Ag2SnTe2S in Cmc2_1, interstitial hydrogen; r2SCAN+rVV10, against HSE06's band edges; deepest defect level measured from the nearest band edge 0.13 eV; depth of the donor charge transition level from the CBM 0.13 eV; acceptor energy level EA measured from the top of the valence band 0.49 eV; H⁺ interstitial formation energy at the valence band edge 1.04 eV
wurtz-stannite Cu2CdSiS4; r2SCAN+rVV10; weighted surface energy of the Wulff shape 0.548 J/m²; energy of formation for a particle 5 nanometres in size -0.549 eV atom⁻¹
strontium palladium antimonide (Sr3Pd4Sb4) in Immm; r2SCAN+rVV10; elongation of the equilibrium crystal habit 1.14; flatness of the equilibrium crystal shape 1.02; area fraction of the dominant facet family in the Wulff shape 24 %; weighted surface energy of the Wulff shape 0.904 J/m²; energy of formation for a particle 5 nanometres in size -0.744 eV atom⁻¹; ECS sphericity 0.95
gallium aluminum nitride (GaAlN2) in Pna2_1; DD-r2SCANH with spin-orbit coupling; DD-r²SCANH direct–fundamental gap difference Eg,dir − Eg 0.00 eV
B19 WIr(001) slab; DFT (r2SCAN) (remark: on (001), next to Ir and W); r2SCAN activation energy for N2 dissociation from the gas phase 0.78 eV; r2SCAN activation energy for dissociation of adsorbed N2 1.18 eV; r²SCAN transition state energy for dissociative chemisorption of N2 0.779 eV; dissociative chemisorption energy of N2 with fragments on neighbouring sites at the r²SCAN level 0.10 eV
CuGePSe in Pca2_1; r2SCAN+rVV10; K0 81 GPa
Rh4In3Ga in P4/mmm, (104) surface; RPBE; RPBE adsorption energy of O 1.05 eV; energy of adsorption of OH (GGA-RPBE) 0.31 eV; RPBE-calculated ΔE_ads(O) − ΔE_ads(OH) 0.74 eV
Li3Cd2SbO6 in C2/m; hybrid DFT (HSE06); calculated Eg 3.47 eV